DFT results

intermetallic GdAu2In in Fm-3m, no. 225
functional: hybrid DFT (HSE06)
computed energy band gap: 0.00 eV

cesium rubidium bismuth hydride CsRbBi2H2 in P1, no. 1
functional: PBEsol+D3(BJ)
computed energy band gap: 0.00 eV